Calculated properties

HSE06 on r2SCAN geometries predicts that an In atom (with a share of the trapped electrons; neighbours O at 2.13, 2.19, 2.21 and 2.39 Å; nearest metal Ga at 2.86 Å; 1.9 Å from the defect) at an O vacancy (charge 0; the missing O was bonded to 2 In and 1 Ga; nearest metals Ga at 1.6 Å, In at 1.9 Å, In at 2.6 Å, Ga at 3.1 Å and In at 3.6 Å) in In-Ga-O in the amorphous phase (In:Ga at. ratio 2:1) (remark: such values missed their lab check, which had only other elements; a learned potential made the glass; the sign means little, as η is near 1) has a quadrupole coupling C_Q of ¹¹⁵In of -222 MHz and a field-gradient asymmetry η of 0.90.